DFT results

Calculations on SrBiZr7O16 (space group P1) with r²SCAN yield a bulk modulus of 171 GPa.
With r²SCAN, we obtain for rhombohedral Er$_{2}$Cu$_{11}$Ga$_{6}$ (space group R$\bar{3}$m, rhombohedral) a bulk modulus of 124 GPa.
Calculations on BaLa2BeO5 (space group P21/c) with r²SCAN yield a bulk modulus of 121 GPa.
With r2SCAN+rVV10, we obtain for tetragonal Nd$_{2}$ZnSb$_{4}$ (space group P$\bar{4}$m2, tetragonal) a bulk modulus of 65 GPa.